Task: estimate the PBEsol (partly with r2SCAN force constants) + T-matrix and Boltzmann transport result for Si-site Cd in 3C-silicon carbide (+1 charge state with 3 unpaired e⁻, excluding scattering by free carriers) (remark: the same calculation in r2SCAN missed its lab check on dopants that give free carriers; the defect's scattering is probably a little low; leaves out scattering by the defect's spin or reorientation; may not be converged in the phonon mesh; from a small supercell, whose images affect the defect strongly; sensitive to a small gap between the defect's levels).
Answer: κ_L at 300 K with 1 × 10¹⁷ defects/cm³ 478 W/mK, phonon thermal conductivity at 300 K and a defect density of 1 × 10¹⁸ cm⁻³ 451 W/mK, κ_L at 300 K with 1 × 10¹⁹ defects/cm³ 358 W/mK and lattice heat conductivity for 1 × 10²⁰ defects per cubic centimetre at 300 K 177 W/mK

Q: What does PBEsol (partly with r2SCAN force constants) + T-matrix and Boltzmann transport give for Al on Sn's site in rutile SnO2 in P42/mnm (charge -1, no free-carrier scattering, averaged over directions) (remark: the same calculation in r2SCAN missed its lab check on dopants that give free carriers; the defect's scattering is probably a little low)?
A: The κ_L at 300 K with 1 × 10¹⁷ defects/cm³ is 38.4 W/mK, the phonon thermal conductivity at 300 K and a defect density of 1 × 10¹⁸ cm⁻³ is 38.3 W/mK, the κ_L at 300 K with 1 × 10¹⁹ defects/cm³ is 37.4 W/mK, the lattice heat conductivity for 1 × 10²⁰ defects per cubic centimetre at 300 K is 31.7 W/mK and the κ_ph (T = 300 K, n_def = 1 × 10²¹ cm⁻³) is 17.1 W/mK.

Task: estimate the HSE06 (partly with r2SCAN force constants) + T-matrix and Boltzmann transport result for a B interstitial defect in β-silicon nitride (net charge +1 per defect, number density 1 x 10^20/cm^3, scattering by free charge carriers excluded) (remark: the same calculation in r2SCAN missed its lab check on dopants that give free carriers; the defect's scattering is probably a little low; this method makes the pure crystal's conductivity far too high).
Answer: lattice thermal conductivity perpendicular to the c axis at 300 K 80.7 W/mK and c-axis lattice thermal conductivity κ_L at 300 K 166 W/mK

Q: What does r2SCAN + T-matrix and Boltzmann transport give for an Al interstitial defect in cubic indium(III) oxide (net charge +3 per defect, number density 1 x 10^20/cm^3, scattering by free charge carriers excluded) (remark: this method missed its lab check on dopants that give free carriers; the defect's scattering is probably a little low)?
A: The LTC at 300 K with the defect modelled as massless and altering only the interatomic force constants is 8.90 W/mK.